Calculations on a bismuth substitutional on phosphorus in yttrium cobalt phosphide (YCo2P2) (space group P-3m1, trigonal) (1 in 12) with PET-OMat-S (machine-learned potential) yield a substitutional energy of 3.12 eV. Calculations on Y substituting for Sr in Sr3Ni4Cu4 (space group I-42m) (1 in 9) with DFT (PBEsol) yield a substitutional energy of -0.64 eV. Calculations on Li substituting for Hf in rock-salt HfC (space group Fm-3m) (1 in 16) with HSE06 hybrid DFT yield a substitutional energy of 6.92 eV. Calculations on an antimony substitutional on tantalum (site 1 of 2) in tantalum lead sulfide (Ta3PbS6) (space group P63/mcm, hexagonal) (1 in 12) with DFT (PBEsol) yield a substitutional energy of 4.71 eV. Calculations on a silicon substitutional on boron in Al2InBP4 (space group C2, monoclinic) (1 in 6) with r²SCAN+SOC yield a substitutional energy of -0.69 eV. Calculations on a nickel substitutional on copper in Al2CuPt2FeTi2 (space group P-4m2, tetragonal) (1 in 4) with r2SCAN meta-GGA yield a substitutional energy of -0.36 eV. Calculations on In substituting for Nb in NbAs (space group I41md) (1 in 18) with SevenNet-0+D3(BJ) (machine-learned potential) yield a substitutional energy of 2.60 eV. With HSE06 hybrid DFT, we obtain for a silicon substitutional on germanium in yttrium ruthenium germanide (YRu2Ge2) (space group I4/mmm, tetragonal) (1 in 10) (remark: doubtful: it includes the strain energy of another functional's geometry) a substitutional energy of -0.70 eV. With DFT (PBEsol), we obtain for Sn substituting for Ge (next to 3 Cu and 6 Sc) in ScCuGe (space group P31m) (1 in 9) a substitutional energy of 0.90 eV. With r²SCAN+rVV10+SOC, we obtain for a lanthanum substitutional on titanium in cubic Laves phase Cr2Ti (1 in 8) a substitutional energy of 3.77 eV. With r2SCAN meta-GGA, we obtain for a zinc substitutional on gallium (12-fold site) in LaRhGa5 intermetallic (space group P4/mmm, tetragonal) (1 in 20) a substitutional energy of 0.34 eV. With r²SCAN+D3(BJ), we obtain for Se substituting for Cl in SrH12O6Cl2 (space group P321) (1 in 4) a substitutional energy of 3.19 eV. With SCAN+rVV10, we obtain for Ba substituting for Sr (site 2 of 2) in Sr3Ti2RuO9 (space group P-3m1) (1 in 6) (remark: doubtful: it includes the strain energy of another functional's geometry) a substitutional energy of 0.19 eV. Calculations on Mn substituting for Mo (next to 4 Mo and 4 Nb) in Nb2WMo4 (space group R3m) (1 in 16) with DFT (PBEsol) yield a substitutional energy of 0.47 eV. With DFT-LDA, we obtain for a sulfur substitutional on antimony in SbAsTe3 (space group C2/m, monoclinic) (1 in 6) (remark: doubtful: it includes the strain energy of another functional's geometry) a substitutional energy of 1.21 eV. Calculations on a titanium substitutional on zirconium (site 1 of 3) in ordered Hf0.5Zr1.5SnN (space group P3m1, trigonal) (1 in 12) with HSE06 hybrid DFT yield a substitutional energy of 0.34 eV. Calculations on a chlorine substitutional on selenium (site 2 of 2) in Se2S (space group P21, monoclinic) (1 in 24) with r²SCAN+rVV10 (remark: doubtful: it includes the strain energy of another functional's geometry) yield a substitutional energy of 0.57 eV. With DFT (PBEsol), we obtain for a palladium substitutional on ruthenium (site 1 of 3) in Sc6Ru5Fe intermetallic (space group C2/m, monoclinic) (1 in 10) a substitutional energy of -1.15 eV. With HSE06 hybrid DFT, we obtain for Sb substituting for Al in chalcopyrite CuAlS2 (space group I-42d) (1 in 8) (remark: doubtful: it includes the strain energy of another functional's geometry) a substitutional energy of 4.07 eV. Calculations on an arsenic substitutional on selenium (site 2 of 5) in ordered CdS0.375Se0.625 (space group P3m1, trigonal) (1 in 15) with r²SCAN+rVV10 yield a substitutional energy of 2.27 eV. Calculations on a zinc substitutional on silicon in CsCl-type iron monosilicide (1 in 16) with SevenNet-l3i5 (machine-learned potential) yield a substitutional energy of 0.87 eV. With PET-OMat-S (machine-learned potential), we obtain for Mg substituting for Zn (5-fold site) in Ca3Cu3Zn8 (space group C2/m) (1 in 16) a substitutional energy of 0.33 eV. With HSE06 hybrid DFT, we obtain for Al substituting for Co in ScCo2ZnGe2 (space group P-3m1) (1 in 12) a substitutional energy of 0.41 eV. Calculations on a gallium substitutional on germanium (next to 1 Ge, 3 Hf and 5 Mo) in hafnium molybdenum germanide (Hf2Mo3Ge4) (space group P21/c, monoclinic) (1 in 16) with r2SCAN meta-GGA yield a substitutional energy of -0.21 eV. With HSE06 hybrid DFT, we obtain for a cadmium substitutional on aluminum in ordered In0.25Ga0.5Al0.25P (space group I-4, tetragonal) (1 in 4) (remark: doubtful: it includes the strain energy of another functional's geometry) a substitutional energy of 2.37 eV. Calculations on a boron substitutional on nitrogen (next to 2 Hf, 2 Nb and 2 Ti) in hafnium titanium niobium nitride (HfTi2NbN4) (space group Cmmm, orthorhombic) (1 in 16) with HSE06 hybrid DFT yield a substitutional energy of 1.71 eV. With DFT (PBEsol), we obtain for a cadmium substitutional on copper (site 2 of 3) in scandium copper indium oxide (ScCu2InO4) (space group C2/m, monoclinic) (1 in 8) a substitutional energy of 0.41 eV. Calculations on a titanium substitutional on scandium in ScNb2Al intermetallic (space group P4/mmm, tetragonal) (1 in 8) with PET-OMAD-S (machine-learned potential) yield a substitutional energy of -0.19 eV. With HSE06 hybrid DFT, we obtain for Ni substituting for Cu in L12 AuCu3 (space group Pm-3m) (1 in 24) a substitutional energy of 0.31 eV. With DFT (PBEsol), we obtain for a gallium substitutional on mercury in ordered Cd0.75Hg0.25Se (space group Pmn21, orthorhombic) (1 in 4) a substitutional energy of -0.12 eV. With HSE06 hybrid DFT, we obtain for a phosphorus substitutional on sulfur (3-fold site) in thallium copper zirconium sulfide (Tl2Cu2ZrS4) (space group P-1, triclinic) (1 in 12) a substitutional energy of 2.23 eV. With DFT (PBEsol), we obtain for a silver substitutional on rhodium (next to 2 Rh and 6 Sn) in Rh3Sn4 intermetallic (space group R-3m, rhombohedral) (1 in 12) a substitutional energy of 0.59 eV.